First-principles data

Crystal; Space group; System; Functional; Remark; Result
Ru(0001)-p(2×2)-O (θ = 1/4, hcp sites); -; "C atom (in C7H5O2Ru; bonded to O and Ru, and to 3 Ru of the surface; one of 2 alike) of reacted RuCpEt(CO)2 (split into C7H5O2Ru (on Ru) and C2H5 (on Ru)), coverage 0.99 per nm²"; r2SCAN on r2SCAN+rVV10 geometries; other products may be lower; "ground-state QTAIM charge of C 0.50 e; Bader charge on core-ionised C, counting the hole's positive charge -0.20 e; extra electrons in the adsorbate's Bader volumes with the core hole relative to the ground state (overestimate of charge transfer) 1.08"
adsorbate-free Al (111) facet; -; "C atom (in C8H10O2Ru; bonded to 3 H and C; one of 2 alike) of the adsorbed product of the step Ru(dmbd)(CO)3 → Ru(dmbd)(CO)2* + CO* (dmbd = 2,3-dimethylbutadiene), coverage 0.91 per nm²"; r2SCAN on r2SCAN+rVV10 geometries; the product may have lower forms; "ground-state QTAIM charge of C 0.01 e; Bader charge on core-ionised C, counting the hole's positive charge -1.14 e; extra electrons in the adsorbate's Bader volumes with the core hole relative to the ground state (overestimate of charge transfer) 0.60"
hydrogen-passivated Si(100)-2×1 surface with a single H on every dimer atom; -; "C atom (in C5H13AlO; bonded to 3 H and C; one of 2 alike) of reacted AlMe2(OiPr) (inserted into a surface Si-Si bond), coverage 0.85 per nm²"; r2SCAN on r2SCAN+rVV10 geometries; other products may be lower; "ground-state QTAIM charge of C 0.01 e; Bader charge on core-ionised C, counting the hole's positive charge -1.13 e; extra electrons in the adsorbate's Bader volumes with the core hole relative to the ground state (overestimate of charge transfer) 0.12"
hydroxylated (1̄11) surface of monoclinic HfO₂ with 2.3 terminal and 2.3 bridging OH groups per nm²; -; "C atom (in C3H8HfN; bonded to 3 H and C) of the adsorbed product of the step O-H* + (O)2Hf(NEtMe)2* → (O)3Hf(NEtMe)* + HNEtMe (earlier: Hf(NEtMe)4 binds at O-H and loses NEtMe as HNEtMe, then the grafted group loses NEtMe as HNEtMe to another O-H), coverage 0.76 per nm²"; r2SCAN on r2SCAN+rVV10 geometries; the product may have lower forms; "ground-state QTAIM charge of C 0.05 e; Bader charge on core-ionised C, counting the hole's positive charge -1.11 e; extra electrons in the adsorbate's Bader volumes with the core hole relative to the ground state (overestimate of charge transfer) 0.13"
bare Mo(110); -; "C atom (in C4F4; bonded to F and 2 C, and to Mo of the surface) of reacted hexafluorobutadiene (split into C4F4 (on Mo) and 2 × F (on Mo)), coverage 0.89 per nm²"; r2SCAN on r2SCAN+rVV10 geometries; other products may be lower; "ground-state QTAIM charge of C 0.41 e; Bader charge on core-ionised C, counting the hole's positive charge -0.58 e; extra electrons in the adsorbate's Bader volumes with the core hole relative to the ground state (overestimate of charge transfer) 0.90"
adsorbate-free Co (0001) facet; -; "C atom (bonded to 3 H and C; one of 2 alike) of intact adsorbed iPrOH, coverage 1.19 per nm²"; r2SCAN on r2SCAN+rVV10 geometries; -; "ground-state QTAIM charge of C -0.02 e; range (max − min) of C 1s shifts over like atoms in the initial-state approximation 0.27 eV"
bare monoclinic-phase ZrO₂ (1̄11) substrate; -; "C atom (in CHO2; bonded to H and 2 O) of reacted HCOOH (split into CHO2 (on Zr) and H (on O)), coverage 0.75 per nm²"; r2SCAN on r2SCAN+rVV10 geometries; other products may be lower; ground-state QTAIM charge of C 1.67 e
clean NiAl(110); -; "C atom (bonded to 3 H and N; one of 4 alike) of intact adsorbed SiMe2(NMe2)2, coverage 1.08 per nm²"; r2SCAN on r2SCAN+rVV10 geometries; -; "ground-state QTAIM charge of C 0.27 e; range (max − min) of C 1s shifts over like atoms in the initial-state approximation 0.11 eV"
adsorbate-free Cu (111) facet; -; C atom (bonded to 2 N, and to Cu of the surface) of intact adsorbed 1,3-dimethylimidazol-2-ylidene, coverage 1.14 per nm²; r2SCAN on r2SCAN+rVV10 geometries; -; "ground-state QTAIM charge of C 0.81 e; Bader charge on core-ionised C, counting the hole's positive charge -0.14 e; extra electrons in the adsorbate's Bader volumes with the core hole relative to the ground state (overestimate of charge transfer) 0.84"
amorphous SiO₂ bearing 4.1 silicon-bound CH₃ groups per square nanometer; -; "C atom (in a molecule with no bond to the surface; bonded to 2 H and 2 C) of intact adsorbed Si(nPr)(OMe)3, coverage 0.69 per nm²"; r2SCAN on r2SCAN+rVV10 geometries; one small patch, and a learned potential made the glass; "ground-state QTAIM charge of C 0.05 e; Bader charge on core-ionised C, counting the hole's positive charge -1.09 e; extra electrons in the adsorbate's Bader volumes with the core hole relative to the ground state (overestimate of charge transfer) 0.04"
gaseous cyclohexene; -; "C atom (bonded to H and 2 C; one of 2 alike), isolated molecule"; r2SCAN on r2SCAN+rVV10 geometries; -; "ground-state QTAIM charge of C -0.18 e; Bader charge on core-ionised C, counting the hole's positive charge -1.21 e"
gaseous formic acid (HCOOH); -; C atom (bonded to H and 2 O), isolated molecule; r2SCAN on r2SCAN+rVV10 geometries; -; "ground-state QTAIM charge of C 1.64 e; Bader charge on core-ionised C, counting the hole's positive charge 0.56 e"
gaseous phenol; -; C atom (bonded to O and 2 C), isolated molecule; r2SCAN on r2SCAN+rVV10 geometries; -; "ground-state QTAIM charge of C 0.47 e; Bader charge on core-ionised C, counting the hole's positive charge -0.65 e"
adsorbate-free Ir (111) facet; -; "C atom (in C14H17Ru; bonded to C and Ru, and to 3 Ir of the surface) of reacted Ru(EtCp)2 (split into C14H17Ru (on Ir) and H (on Ir)), coverage 0.98 per nm²"; r2SCAN on r2SCAN+rVV10 geometries; other products may be lower; "ground-state QTAIM charge of C -0.39 e; Bader charge on core-ionised C, counting the hole's positive charge -1.02 e; extra electrons in the adsorbate's Bader volumes with the core hole relative to the ground state (overestimate of charge transfer) 1.15"
4H-SiC; P63mc; interstitial F next to interstitial F, 4H polytype, charge 0; r2SCAN; -; "C Bader charge (one atom, 2.8 Å from the defect center) -2.68 e; ⟨q_Bader⟩ over 2 C atoms at 3.0 Å from the defect centre -2.69 e; ⟨q_Bader⟩ over 2 C atoms at 3.2 Å from the defect centre -2.71 e; C Bader charge (one atom, 3.5 Å from the defect center) -2.70 e; C Bader charge (one atom, 3.6 Å from the defect center) -2.70 e"
(0001) face of hexagonal-phase La₂O₃ after hydroxylation, with OH at an areal density of 10.0 nm⁻²; -; "C atom (in C9H17N2Zr; bonded to H, 2 C and Zr; one of 5 alike) of the adsorbed product of the step O-H* + ZrCp(NMe2)3 → O-Zr(C5H5)(NMe2)2* + HNMe2, coverage 0.83 per nm²"; r2SCAN on r2SCAN+rVV10 geometries; "one of several forms of this termination; the surface is metastable, as it has a lower form; the product may have lower forms"; "ground-state QTAIM charge of C -0.19 e; range (max − min) of C 1s shifts over like atoms in the initial-state approximation 0.14 eV"